Pb4SSe2Te in I-42m by TM → me* 0.45 m_0